Calculated properties

* gallium vanadium oxide GaVO4 in No. 13: HSE06 calculated E_gap 2.82 eV